At the ωB97X-D3(BJ) level, gaseous RhBr (name: rhodium monobromide) shows a R_Rh–Br of 2.395 Å.